Simulation summary

N on O's site in amorphous InGaZnO4 of low density (5.24 g/cm³), at an O site originally bonded to Ga at 1.87 Å, In at 2.11 Å, In at 2.15 Å by HSE06 (relaxed in HSE06) (remark: a learned potential made the glass; not checked against measurements, and a related check on crystals missed; one site in one model) -> reaction energy E_r for occupying the vacant O site from ½N2 (charge state going from 0 to -1, electron chemical potential at the CBM, negative if downhill) -0.06 eV, reaction energy E_r for occupying the vacant O site from ½N2 (charge state going from +2 to -1, electron chemical potential at the CBM, negative if downhill) -0.80 eV